Calculated properties

We ran r²SCAN+rVV10//rev-vdW-DF2 on Pt(111) with adsorbed CHC(O)CCHCHC (remark: the same calculation in rev-vdW-DF2 missed its lab check) and found that its formation energy (against CH4(g), H2O(g) and H2(g)) is 7.85 eV.